Simulation summary

Si2Cl6 adsorbed on the Co/Si termination of CoSi(100)
functional: optB88-vdW//rev-vdW-DF2
remark: the same calculation in rev-vdW-DF2 missed its lab check on binding energies; some starts fell apart, so it may be short-lived
harmonic free energy of adsorption at 10 Pa (200 °C): -0.39 eV
harmonic free energy of adsorption at 10 Pa (300 °C): -0.11 eV
harmonic free energy of adsorption at 10 Pa (400 °C): 0.16 eV

MoN/o-Hf0.5Zr0.5O2/MoN stack in short circuit ((001)-oriented Pca2_1 film, N-terminated (0001) electrodes), 8 cation planes thick, ordered alloy, NiAs-type MoN strained to fit the film, abrupt single-domain model, polarization counted from cubic fluorite, at the interface that the polarization points away from
functional: r2SCAN+rVV10
remark: not checked against measurements; the electrode is strained by up to 8.1%; an electrode reconstructed; the film reconstructed here
areal density of contacts from the film's Hf to the electrode's N: 3.8 per nm²
shortest length of contacts from the film's Hf to the electrode's N: 2.33 Å
mean length of contacts from the film's Hf to the electrode's N: 2.33 Å
areal density of contacts from the film's Zr to the electrode's Mo: 7.6 per nm²
shortest length of contacts from the film's Zr to the electrode's Mo: 3.80 Å
mean length of contacts from the film's Zr to the electrode's Mo: 3.82 Å

amorphous In-Ga-Zn oxide (In:Ga:Zn = 5:1:3), In atom (with a share of the trapped electrons; neighbours O at 2.08, 2.22, 2.28 and 2.59 Å; nearest metal In at 2.84 Å; 2.0 Å from the defect) at an O vacancy (charge 0; the missing O was bonded to 3 In and 1 Ga; nearest metals In at 2.0 Å, In at 2.1 Å, In at 2.3 Å, Ga at 2.6 Å and In at 3.5 Å)
functional: r²SCAN
remark: not checked against measurements; a learned potential made the glass; it may ionize in a larger cell; with the core hole its sign may differ
initial-state In 1s binding-energy shift (relative to its element's mean in the defect-free film): 0.37 eV
initial-state In 1s binding-energy shift (relative to the same atom without the defect): 0.44 eV

amorphous In-Ga-Zn oxide (In:Ga:Zn = 2:1:1), O atom (bonded to 2 In, 1 Ga and 1 Zn; 2.75 Å from the defect) at interstitial H (charge +1; as a hydroxyl; nearest metals In at 2.6 Å, Ga at 2.6 Å, In at 2.7 Å, Ga at 2.8 Å and In at 2.8 Å)
functional: HSE06 on r2SCAN geometries
remark: such values missed their lab check; a learned potential made the glass
quadrupole coupling C_Q of ¹⁷O: -3.01 MHz

gas-phase reaction Al(C2H5)Br2 → AlHBr2 + C2H4
functional: transition-state theory on PBE0-D3(BJ) with Lindemann falloff
remark: the same calculation in ωB97M-V missed its lab check on main-group rates
log10 of the rate constant in s⁻¹ (300 °C, in 100 Pa of N2): -1.0

In-Ga-O in the amorphous phase (In:Ga at. ratio 1:1), O atom (bonded to 3 Ga at 1.86 to 1.94 Å), defect-free, melt-quenched sample 1
functional: LAK on r2SCAN geometries
remark: such values missed their lab check; a learned potential made the glass
quadrupole coupling C_Q of ¹⁷O: 6.11 MHz

N at the asymmetric Σ75 52.2° GB with planes (3 -4 0)/(2 -11 10) in face-centred cubic Cu, lowest-energy configuration from the search, coverage 8.34 nm⁻²
functional: r2SCAN + Landauer transport
remark: this method missed its lab check on pure metals' clean boundaries; the solute changed the boundary's structure; a lower structure may exist
specific resistance added to the clean boundary's: 0.876 fΩ m²
specific resistance: 1.07 fΩ m²
mean electron reflection probability: 55.6 %
Landauer conductance per area: 0.5188 ×10¹⁵ S/m²

mercury (Hg) [P6/mmm], cell and coordinates from the r²SCAN meta-GGA
functional: LAK
remark: the lattice has imaginary phonons at 295 K in one or more functionals
product ρλ of resistivity and mean free path (constant mean free path, along a): 32.6 ×10⁻¹⁶ Ω m²
product ρλ of resistivity and mean free path (constant mean free path, along c): 50.3 ×10⁻¹⁶ Ω m²
product ρλ of resistivity and mean free path (constant mean free path, from the conductivity's mean over directions): 36.9 ×10⁻¹⁶ Ω m²